Simulation summary

formula; symmetry; system; theory; remark; electron affinity [eV]; experimental value
Sn2SSe; R-3m; (11-20) surface, 4.1 Å film; GGA-PBEsol; -; 3.64; -
GeSi2; P3m1; (11-20)-oriented surface, 5.8 Å thick hydrogen-passivated film; r2SCAN+rVV10; -; 3.16; -
Pt3Se5S; R3; free-standing 2D crystal, 1-layer; LDA; doubtful; 4.73; -
Ge4H; -; free-standing 2D crystal, outermost H replaced by F; GGA-PBE; -; 6.94; -
HfZr3O8; Immm; (001) surface, 10.4 Å film; r²SCAN; -; 4.00; -
ordered AlP0.5Sb0.5; R3m; (11-20)-oriented surface, 12.4 Å thick film; GGA-PBE; -; 4.23; -
BaSnF4; P4/nmm; sheet, 1 layer; PBE+D3; -; 1.00; -
α-cristobalite SiO2; P41212; (001) surface, 10.6 Å film; HSE06@PBE; -; 3.83; SiO2 (amorphous): electron affinity = 0.9 eV (298 K)